First-principles data

r2SCAN predicts that Pt8Pd2Ge (space group No. 12) has a nearest neighbours (Pt–Ge) of 2.63 Å, a nearest neighbours (Pd–Pt) of 2.71 Å and a nearest neighbours (Pt–Pt) of 2.71 Å.
r2SCAN predicts that Ga2Sr3Ge3 (space group No. 63) has a nearest neighbours (Ga–Ge) of 2.61 Å, a nearest neighbours (Sr–Ge) of 3.06 Å and a nearest neighbours (Sr–Ga) of 3.23 Å.
r2SCAN+rVV10 gives Cs3Rb2(O2)4 (space group C2/m) a nearest neighbours (O–O) of 1.33 Å, a nearest neighbours (Rb–O) of 2.72 Å and a nearest neighbours (Cs–O) of 2.95 Å.
r2SCAN gives Y5ScCu6 (space group Immm) a nearest neighbours (Sc–Cu) of 2.83 Å and a nearest neighbours (Y–Cu) of 2.90 Å.